{"compound": "Co4Hf3Sb3", "space_group": "P3m1", "method": "r2SCAN", "mass density [g/cm³]": 11.07, "formation energy ΔEcp relative to the most competing phases [meV atom⁻¹]": 149, "E_coh [eV/atom]": 5.04, "density of states at the Fermi level [per eV per atom]": 0.16}
{"compound": "Ge6Os7Yb4", "space_group": "Im-3m", "method": "r2SCAN", "mass density [g/cm³]": 14.43, "formation energy ΔEcp relative to the most competing phases [meV atom⁻¹]": 70, "E_coh [eV/atom]": 5.53, "density of states at the Fermi level [per eV per atom]": 0.77}
{"compound": "RhRuY2", "space_group": "Fm-3m", "system": "(111)-oriented surface", "method": "r2SCAN", "work function φ [eV]": 3.42}
{"compound": "CdTe2Zn", "space_group": "R3m", "method": "r²SCAN+rVV10", "mean atomic volume [Å³ per atom]": 31.3}
{"compound": "Si3O6S", "space_group": "P21", "method": "HSE06", "theoretical minimum vertical gap between the valence and conduction bands [eV]": 3.38}
{"compound": "Cu27Se16", "space_group": "P2", "system": "(101)-oriented surface", "method": "r2SCAN", "remark": "perhaps lowered by a distortion", "E_surf [J/m2]": 0.32}
{"compound": "PtSbSr", "space_group": "P-6m2", "method": "r2SCAN", "incompressibility [GPa]": 68}
{"compound": "CaHf2O5", "space_group": "Cmcm", "method": "r2SCAN", "mass density [g/cm³]": 6.85, "formation energy ΔEcp relative to the most competing phases [meV atom⁻¹]": 50, "E_coh [eV/atom]": 7.31}
{"compound": "gadolinia", "space_group": "P6_3mc", "system": "face: (0 0 1)", "method": "a learned potential, on slabs that it relaxed and DFT didn't", "Wulff-averaged surface energy from slabs optimized by a machine learning interatomic potential without DFT relaxation [J/m2]": 0.95, "area fraction of the dominant facet family in the Wulff shape (MLIP-relaxed slabs, no DFT relaxation) [%]": 53, "flatness of the equilibrium crystal shape from slabs relaxed with a machine-learning potential rather than DFT": 2.29, "elongation of the Wulff polyhedron based on surface slabs relaxed by a machine-learned force field instead of DFT": 1, "equilibrium morphology sphericity (slabs optimised by ML potential, not by DFT)": 0.81, "proportion of the equilibrium habit covered by {001} faces, based on MLP-relaxed slabs without DFT re-relaxation [%]": 53}
{"compound": "Sc4Zr2Ti3Al19", "space_group": "Pmmm", "system": "(117) surface", "method": "r2SCAN", "work function φ [eV]": 4.32}
{"compound": "As3BiO6", "space_group": "P-1", "method": "HSE06", "mean atomic volume [Å³ per atom]": 18.5}
{"compound": "AlGaGeRu2", "space_group": "I4_1/amd", "method": "r2SCAN", "incompressibility [GPa]": 199}
{"compound": "Ge2Si17", "space_group": "Imma", "method": "the study of doping limits (r²SCAN, against HSE06's band edges)", "E_CBM − E_pin for n-type doping [eV]": -1.10, "p-type pinning energy relative to the VBM [eV]": -1.80}
{"compound": "CuSbTe", "space_group": "Cm", "method": "r2SCAN", "formation enthalpy [eV/atom]": 0.03}
{"compound": "Nb7O32SiV8", "space_group": "P1", "method": "r²SCAN+U", "incompressibility [GPa]": 226}
{"compound": "Al3AuCdNiPd3", "space_group": "Amm2", "method": "r2SCAN", "shear modulus G [GPa]": 44, "Young's modulus E [GPa]": 120}
{"compound": "B2F6Te", "space_group": "P3_1", "method": "r²SCAN+rVV10", "formation enthalpy [eV/atom]": -2.65}
{"compound": "MgN4ReSc", "space_group": "Cmcm", "method": "r2SCAN", "magnetic moment per atom [μ_B/atom]": 0.00}
{"compound": "ZnMnN2", "space_group": "P3m1", "system": "compare: mixture", "method": "LDA against the same mixture relaxed again", "LDA decomposition energy (compound minus competing-phase mixture) [meV atom⁻¹]": 12}
{"compound": "TmTcN2", "space_group": "Pnma", "method": "r2SCAN", "mass density [g/cm³]": 10.82, "formation energy ΔEcp relative to the most competing phases [meV atom⁻¹]": -20, "density of states at the Fermi level [per eV per atom]": 0.16}
{"compound": "Zn3BeTe4", "space_group": "Pmn21", "method": "r²SCAN+rVV10", "mean atomic volume [Å³ per atom]": 26.6}
{"compound": "Cs2NaYH6", "space_group": "Fm-3m", "system": "(110) surface", "method": "r2SCAN", "E_surf [J/m2]": 0.29}
{"compound": "Cs4Na3CaSbTe3", "space_group": "C2/m", "method": "HSE06+D3", "mean atomic volume [Å³ per atom]": 38.0}
{"compound": "Hf3NiPt2", "space_group": "Cmcm", "method": "r2SCAN", "shear modulus G [GPa]": 52, "Young's modulus E [GPa]": 142}